Simulation summary

We ran r2SCAN on Ti4SnSbN2 (P-6m2) and found that its abs. cross section per particle volume (small sphere in water, 400–700 nm) is 17 μm²/μm³ and its abs. cross section per particle volume (small sphere in water, 700–1350 nm) is 5.1 μm²/μm³.
When EuCu2Si2 (I4/mmm) is calculated with r2SCAN, the reflectance at a wavelength of 450 nm is 38 %, the reflectance at a wavelength of 550 nm is 43 %, the reflectance at a wavelength of 633 nm is 46 % and the reflectance at a wavelength of 650 nm is 45 %.